transition-state theory on optB88-vdW//r2SCAN+rVV10 predicts that the reaction O-H* + Ru(EtCp)2 → O-Ru(EtCp)* + EtCpH (Ru(EtCp)2 = bis(ethylcyclopentadienyl)ruthenium) at a full inhibitor layer of 1,3-diisopropylimidazol-2-ylidene (bound by IiPr + H* → C9H17N2*; 0.7 per nm²) on amorphous SiO2 with 4.1 OH/nm² (1.45 nm² slab cell, gas phase at 10 Pa) (remark: not checked against measurements; one patch of a glass that a learned potential made; the slab has a lower form; with estimated vibrations) has a k_B T² d ln k/dT for the reaction from the adsorbed state at 250 °C of 1.60 eV, a log k (base 10, k in s⁻¹) for the surface reaction from the adsorbed state at 250 °C of -2.1, a log10(k_rev/s⁻¹) at 250 °C of 6.0, an Arrhenius activation energy for product desorption into the gas phase at 250 °C of 1.81 eV, a log10 of the desorption rate constant of the gaseous product in s⁻¹ at 250 °C of -1.9 and a log10 of the forward rate per site in s⁻¹ at 250 °C, ignoring the reverse reaction of -6.1.